DFT results

Crystal, Space group, Theory, E_f [eV/atom]
sodium antimonate (NaSbO3), I41, r²SCAN, -1.6
B1 Fe3 O6, Pnma, r²SCAN+U, -1.9